First-principles data

Formula; Space group; Case; Functional; Remark; Result
elementary step MoCl5* → MoCl4* + Cl* on O-covered Mo(110) with 6.2 preadsorbed O atoms per nm²; -; slab cell with a surface area of 1.12 nm²; RPBE//rev-vdW-DF2; "the saddle has no imaginary mode on a rigid slab; the layer rearranges into a higher form than its reference, and a lower one may exist"; energy of the transition state relative to the gas-phase reactant -2.99 eV
atomic C adsorbed on Si-terminated C54-TiSi2(111); -; -; rev-vdW-DF2; "this method missed its lab check; the surface itself rearranges"; formation energy (against CH4(g) and H2(g)) 1.51 eV
gas-phase dissociative electron attachment e⁻ + ZnH(NEt2) → Zn(NEt2)⁻ + H; -; -; PBE0-D3(BJ)//ωB97X-D3(BJ); not checked against measurements; thermochemical threshold energy at 0 K 2.12 eV
free-standing ZrO2 slab (parent phase: polar orthorhombic Pca21, orientation: (110), cation layers: 8); -; polar axis along c, 3 HCl adsorbed on each surface per 37 Å² cell; one-shot HSE06 on r²SCAN+rVV10 orbitals and geometries; "this method missed its lab check; sensitive to the arrangement of H; the k-mesh can miss a band edge"; ionisation energy (from the bulk band edge, mean of both faces) 9.41 eV
(0001) surface of ruthenium with every fcc hollow occupied by one hydrogen atom; -; N atom (bonded to 3 Ru of the surface) of adsorbed atomic N, θ = 0.99 nm⁻²; RPBE ΔSCF on r²SCAN+rVV10 geometries; "not checked against measurements; at best metastable, as a reacted form is lower; a bond of the surface opens"; core-level N 1s binding-energy shift (relative to N bonded to 3 H in gaseous NH3, after adding the adsorbate-free surface's work function) -4.08 eV
krypton–lanthanum neutral-atom pair in isolation; -; lowest-energy electronic solution found, interaction potential in units of the bare nucleus–nucleus Coulomb energy; scalar-relativistic r²SCAN; "not checked against measurements; r2SCAN's free La atom has a configuration that isn't the lowest in CCSD(T)"; "screening function (1.8 Å apart) 0.000960; screening function (2 Å apart) 0.000547; screening function (2.2 Å apart) 0.000309; screening function (2.4 Å apart) 0.000164; screening function (2.6 Å apart) 8.28e-05; screening function (2.8 Å apart) 4.03e-05"
non-crystalline InGaZnO4 carrying 6.9 OH per nm² of surface; -; "surface O atom (bonded to Ga, and to Si of the adsorbate; 1.0 Å below the adsorbate-free surface's top heavy atom) beside reacted SiCl4 (split into Cl3Si (on O) and Cl (on Ga)), θ = 0.86 nm⁻²"; r²SCAN on r²SCAN+rVV10 geometries; "one small patch, and a learned potential made the glass; the surface is metastable, as it has a lower form; other products may be lower"; "Bader charge of O (ground state) -1.50 e; Bader charge of O (with the core hole, counting its charge) -0.87 e"
a 4-atom Co cluster on bare TiN(100); -; unreacted with the surface; RPBE; the same calculation in r2SCAN+rVV10 missed its lab check; energy of the heaped or upright form less the flat-lying form -0.03 eV
Ca-Sn compound CaSn3; Pm-3m; r2SCAN-relaxed structure; LAK; the lattice has imaginary phonons at 295 K in one or more functionals; "ballistic conductance per area (across the (001) plane) 0.410 ×10¹⁵ S/m²; ballistic conductance per area (across the (110) plane) 0.413 ×10¹⁵ S/m²; ballistic conductance per area (across the (111) plane) 0.407 ×10¹⁵ S/m²"
non-crystalline In-Zn oxide of metal composition In:Zn = 1:1; -; O atom (bonded to 2 In and 1 Zn at 1.93 to 2.13 Å), quenched sample no. 3, free of defects; HSE06 on r²SCAN geometries; "such values missed their lab check; a learned potential made the glass"; quadrupole coupling C_Q of ¹⁷O 5.53 MHz
amorphous SiO2 with 4.1 Si-CH3 per nm²; -; etch step (*O)3Si(CH3) + HF(g) + H2O(g) → (*O)2SiF(CH3) + *OH + H2O(g) (HF breaking the Si-O back bond, with H2O as the proton's relay), at the Si that starts bonded to O at 1.62, O at 1.64, O at 1.67 and C at 1.85 Å, whose 1.62 Å bond breaks, 1.45 nm² cell; RPBE//r²SCAN+rVV10; "r2SCAN+rVV10 missed its lab check on barriers; may include the release of crowding strain; one patch of a glass that a learned potential made; one site of one small amorphous model"; "activation barrier (from the adsorbed state) 1.27 eV; transition-state energy (relative to the separated reactants) 0.75 eV; reverse barrier (from the adsorbed products) 0.86 eV"
Si; -; carbon–zinc defect pair (C_Si–Zn_Si), -2 charge state, C_3v configuration; HSE06 at r²SCAN's lattice; -; mean distance from C to 3 Si neighbours (for the defect's C, 64-site cell, one k-point) 1.940 Å